DFT results

DFT (r2SCAN) gives intermetallic Mg4In4Sn (I4/mmm) a number of 5s electrons per indium atom in filled states of 1.4, a mean energy of the filled indium 5s states measured from the Fermi level of -5.09 eV, a number of 5p electrons per indium atom in filled states of 2.4, a mean energy of the filled indium 5p states measured from the Fermi level of -3.25 eV, a number of 5s electrons per tin atom in filled states of 1.7 and a mean energy of the filled tin 5s states measured from the Fermi level of -7.13 eV.
DFT (r2SCAN) gives intermetallic Zr8Co2RhCu (C222) a number of 3d electrons per copper atom in filled states of 9.6 and a mean energy of the filled copper 3d states measured from the Fermi level of -3.82 eV.
DFT (r2SCAN) predicts that NiIrTe6 (nickel iridium telluride) (R-3) has a number of 3d electrons per nickel atom in filled states of 8.8, a mean energy of the filled nickel 3d states measured from the Fermi level of -2.61 eV, a number of 5d electrons per iridium atom in filled states of 8.0, a mean energy of the filled iridium 5d states measured from the Fermi level of -3.32 eV, a number of 5s electrons per tellurium atom in filled states of 1.9 and a mean energy of the filled tellurium 5s states measured from the Fermi level of -11.71 eV.
DFT (r2SCAN) predicts that La2Ir3PdAs4 (lanthanum iridium palladium arsenide) (P-4m2) has a number of 4d electrons per palladium atom in filled states of 9.2, a mean energy of the filled palladium 4d states measured from the Fermi level of -3.47 eV, a number of 4s electrons per arsenic atom in filled states of 1.5, a mean energy of the filled arsenic 4s states measured from the Fermi level of -12.05 eV, a number of 4p electrons per arsenic atom in filled states of 3.4 and a mean energy of the filled arsenic 4p states measured from the Fermi level of -4.50 eV.